silver indium fluoride (Ag2InF5) (Cmcm, #63) (-0.5% (010) biaxial strain) was studied in r2SCAN, where its longest F–neighbour distance in the first coordination sphere equals 2.410 Å.